Simulation summary

Compound; Space group; Case; Theory; Migration barrier in all three directions by its own sites alone [eV]
CuAu-ordered InGaP2; P-4m2; In migration by the vacancy mechanism, charge: 3, path: the easiest that leads in all three directions; r2SCAN on a learned potential's paths; 3.55
monoclinic Y7ScO12; #15; Y vacancy (V_Y) diffusion, ion charge: 3, path: the easiest that leads in all three directions; r2SCAN on a learned potential's paths; 2.72
MgZnSe2; P-4m2; Mg migration by the vacancy mechanism, charge: 2, path: the easiest that leads in all three directions; r2SCAN+rVV10 on a learned potential's paths; 1.46
monoclinic Hg2CdS3; #9; Cd vacancy (V_Cd) diffusion, ion charge: 2, path: the easiest that leads in all three directions; r2SCAN+rVV10 on a learned potential's paths; 1.53
orthorhombic ordered Mg0.5Zn0.5O; #26; Mg vacancy (V_Mg) diffusion, ion charge: 2, path: the easiest that leads in all three directions; r2SCAN on a learned potential's paths; 2.57